[r2SCAN+U] TiGaScO5 in Pnma, #62, no spin: calculated least direct gap = 3.72 eV
[DFT-HSE06] Tc3Sr2BaO9 in I4/mmm, #139: calculated least direct gap = 2.88 eV, density = 6.62 g/cm³, energy above competing phases = 9 meV/atom
[r2SCAN+rVV10] BeGeSb2 in I-42d, #122: calculated least direct gap = 0.58 eV
[r2SCAN+rVV10] Ba2SrSiO in Pnma: calculated least direct gap = 0.19 eV
[DFT-HSE06] Be4As2S in P42/nmc, #137: calculated least direct gap = 1.23 eV
[DFT-HSE06] Al4SbAs3 in P-43m, #215: calculated least direct gap = 1.36 eV
[DFT-r2SCAN] Li3BiO4 in P2/c, no spin: calculated least direct gap = 2.26 eV
[DFT-r2SCAN] Ag2SeO4 in Fd-3m, #227: calculated least direct gap = 0.80 eV
[DFT-r2SCAN] Zn2Ca3S5 in Pnma, #62: calculated least direct gap = 2.62 eV
[DFT-HSE06] Zn2CdTeSe2 in Cmc21, #36: calculated least direct gap = 2.04 eV
[r2SCAN+U] FeTi(BO3)2 in P-31c: calculated least direct gap = 1.78 eV
[r2SCAN+rVV10] Ga2SiTe5 in Cmc21, #36: calculated least direct gap = 1.15 eV